Calculations on a Li-for-Zr substitution in monoclinic O$_{2}$Zr in No. 14 (charge -2, spin 1/2, about C1 symmetry, nucleus: Zr with 7 O at 2.05 to 2.25 Å, 2.23 Å from the atom with the most spin) with DFT-HSE06 (remark: this charge is never the stable one; the isotropic part is numerically unsure by about 3 MHz; the isotropic part lacks core polarization) yield a ⁹¹Zr isotropic hyperfine coupling constant of 10.7 MHz.
Calculations on Al on Hf's site next to F on O's site in HfZrO4 in Pc (polar orthorhombic phase, Hf and Zr in alternate (001) planes, charge -1, spin 1/2, on the O site with 2 Hf and 1 Zr at a mean 2.11 Å, about C1 symmetry, nucleus: Zr with 6 O at 2.05 to 2.25 Å and 1 F at 2.56 Å, with the most spin) with DFT-HSE06 (remark: hardly checked against measurements for such a metal; much of the isotropic part may be the PAW potential's error; the isotropic part is numerically unsure by about 3 MHz; the orbital term is left out, and may be large; the isotropic part lacks core polarization) yield a ⁹¹Zr isotropic hyperfine coupling constant of 49.4 MHz.